Calculated properties

* rhombohedral Bi2Te3 (0001)/tetragonal GeO2 (101) stack: r2SCAN+rVV10 work of separation 0.252 J/m², shortest distance across 3.19 Å, interface dipole -0.189 eV
* InxGa1−xP (x = 0.5)/In0.3125Al0.25Ga0.4375P heterostructure, pseudomorphic on GaAs(001): HSE06 + SOC electron barrier from the first layer into the second 0.0331 eV, hole barrier from the first layer into the second 0.0708 eV, calculated first layer's gap 1.94 eV, calculated second layer's gap 2.04 eV
* pyrite-type PdSb2 (100)/fcc Au (100) stack: r2SCAN+rVV10 work of separation 1.69 J/m², shortest distance across 2.69 Å, contact potential -0.556 eV
* Nb-ended 211 MAX-structured Nb2AlC (0001)/Cr (110) interface: r2SCAN+rVV10 work of separation 4.58 J/m², work of adhesion (at most twice the metal's surface energy) 4.58 J/m², spacing 2.42 Å